Compound & Case & Method & Remark & Rice-Wang change in the work of separation per solute atom (negative if embrittling) (solute on the MoSi2 fracture surface) [eV] \\
\hline
Cl substituting for Mo at the coincidence interface of tetragonal MoSi$_2$(110) with O-terminated α-quartz SiO$_2$(0001) & one solute atom per 1.59 nm², with SiO$_2$ strained 4.4% and 4% to fit a 9:7 surface-cell match at 19° rotation & DFT (PBEsol) & the same calculation in r2SCAN missed its lab check; an idealized interface, with no sites tried inside the SiO2; the partner has distorted; a lower, rearranged form isn't counted; the conductor would break within itself first; the fracture surfaces are metastable; the bare oxygen-rich face may have a lower form & -1.17 \\